formula, space group, functional, bulk modulus [GPa]
La2ReH6, Fm-3m, r²SCAN, 77